DFT results

DFT-PBE predicts that rhombohedral CdHgAsI [R3m] (ε_biax = +1.5% in the (11-20) plane) has an a-axis lattice constant of 4.630 Å, a cell parameter along the c axis of 23.59 Å, a mass per unit volume of 5.939 g/cm3, an average nearest-neighbour interatomic distance of 2.713 Å, a shortest I–X distance (X in the first shell) of 3.077 Å and a maximum first-shell bond length around iodine of 3.355 Å.
DFT-PBEsol predicts that hexagonal Ta2NbN3 [P-6] (ε_biax = -1% in the (0001) plane) has an a-axis lattice constant of 5.135 Å, a cell parameter along the c axis of 2.911 Å, a mass per unit volume of 12.41 g/cm3, an average nearest-neighbour interatomic distance of 2.063 Å, a shortest Ta–X distance (X in the first shell) of 2.020 Å and a maximum first-shell bond length around tantalum of 2.142 Å.